Calculated properties

We ran DFT (PBEsol) on intermetallic Co₆Pd (space group C2/m) ((100) in-plane biaxial strain of -1%) and found that its DOS within ~0.2 eV of E_F is 1.060 states/eV per atom, its spin polarisation near the Fermi level is -71.91 %, its largest single-site spin moment (m_max) is 1.690 μB, its E_strain is 2.164 meV atom⁻¹ and its average in-plane normal stress (+ tensile, − compressive) is -3.111 GPa.
We ran DFT (PBE) on ScAl2 (space group Fd-3m) (on the lattice of ScCo2) and found that its DOS within ~0.2 eV of E_F is 0.570 states/eV per atom.
When ScBiFe₂O₆ (scandium bismuth iron oxide) (space group R3) is calculated with DFT (PBEsol), the DOS within ~0.2 eV of E_F is 0.510 states/eV per atom, the spin polarisation near the Fermi level is -99.84 % and the largest single-site spin moment (m_max) is 3.536 μB.
We ran DFT (PBEsol) on ScSb (scandium antimonide) (space group Fm-3m) (constrained to the ScBi lattice) and found that its DOS within ~0.2 eV of E_F is 0.188 states/eV per atom and its Fermi velocity averaged over the Fermi surface is 6.030 10⁵ m/s.